tetragonal NiPdFeMn (110) (P4mm, No. 99), 7.6 Å film
functional: DFT-PBEsol
specific surface energy: 2.07 J/m^2

Hg (P6/mmm), (11-20) surface, 5.6 Å film
functional: DFT-PBE
specific surface energy: 0.08 J/m^2

tetragonal IrRe3 (100) (I4/mmm, No. 139), 3.9 Å film
functional: DFT-PBE
remark: doubtful: it includes the strain energy of another functional's geometry
specific surface energy: 3.63 J/m^2

Nb2Cr2CN (P4mm), (110) surface, 8.6 Å film
functional: DFT-PBE
remark: doubtful: it includes the strain energy of another functional's geometry
specific surface energy: 1.83 J/m^2

orthorhombic AlGa2As2Sb (100) (Pmn21, No. 31), 8.2 Å film
functional: SevenNet-l3i5 (machine-learned potential)
specific surface energy: 0.52 J/m^2

RbNaF2 (P4/mmm), (110) surface, 10.6 Å film
functional: DFT (LDA)
specific surface energy: 0.13 J/m^2

rutile-type silicon(IV) oxide (100), 6.3 Å film
functional: vdW-DF-cx
remark: doubtful: it includes the strain energy of another functional's geometry
specific surface energy: 1.56 J/m^2
lab value: SiO2 (amorphous): mean surface energy 0.26 J/m² (siloxane (Si-O-Si) surface)

CaBi2 (Cmcm), (001) surface, 6.8 Å film
functional: revPBE+D3(BJ)
specific surface energy: 1.00 J/m^2

rock-salt columbium carbide (001), 4.4 Å film
functional: PET-OMAD-S (machine-learned potential)
specific surface energy: 1.60 J/m^2
lab value: NbC (Fm-3m): mean surface energy 2.35 J/m²

C40 niobium disilicide (0001) (P6222, No. 180), 8.8 Å film
functional: DFT-PBEsol
specific surface energy: 2.50 J/m^2

orthorhombic ordered In0.5Ga0.5As0.5Sb0.5 (100) (Pmm2, No. 25), 19.7 Å film
functional: DFT-PBE
specific surface energy: 0.37 J/m^2

monoclinic CaBAs (010) (C2/m, No. 12), 7.1 Å film
functional: DFT-r2SCAN
remark: doubtful: the cells may differ in a second way, such as a distortion that only some of them made, so their differences needn't come from the stated change
specific surface energy: -1.02 J/m^2

lautite (CuAsS) (Pnma), (010) surface, 3.8 Å film
functional: PET-MAD-S 1.6 (machine-learned potential)
specific surface energy: 0.43 J/m^2

Ga2AsSb (P3m1), (11-20) surface, 10.6 Å film
functional: SCAN
remark: doubtful: it includes the strain energy of another functional's geometry
specific surface energy: 0.49 J/m^2

monoclinic SnPdCu2 (010) (P21/m, No. 11), 8.8 Å film
functional: DFT-PBEsol
specific surface energy: 1.15 J/m^2

2H-aluminium nitride (10-10), 16.3 Å film
functional: MACE-MPA-0 (machine-learned potential)
specific surface energy: 2.01 J/m^2

trigonal NiPdCo (11-20) (P3m1, No. 156), 6.5 Å film
functional: revPBE
remark: doubtful: it includes the strain energy of another functional's geometry
specific surface energy: 1.84 J/m^2

anti-NiAs-type niobium(III) nitride (10-10), 12.9 Å film
functional: optB86b-vdW
remark: doubtful: it includes the strain energy of another functional's geometry
specific surface energy: 2.72 J/m^2

L11 PtCu (R-3m), (11-20) surface, 5.5 Å film
functional: DFT-PBE
specific surface energy: 1.88 J/m^2

SnGeSb2Te5 (Cm), (010) surface, 6.1 Å film
functional: DFT-PBEsol
specific surface energy: 0.17 J/m^2

orthorhombic ordered W0.25Mo0.75 (110) (Cmme, No. 67), 6.5 Å film
functional: EAM (force field)
specific surface energy: 2.65 J/m^2

HfMoSi (Pnma), (010) surface, 3.5 Å film
functional: DFT-PBEsol
specific surface energy: 2.65 J/m^2

tetragonal CuSr2O4 (001) (I4/mmm, No. 139), 6.0 Å film
functional: PBE+D3(BJ)
remark: doubtful
specific surface energy: 0.78 J/m^2

anti-CdCl2-type dicesium oxide (11-20), 4.1 Å film
functional: SevenNet-l3i5 (machine-learned potential)
specific surface energy: 0.17 J/m^2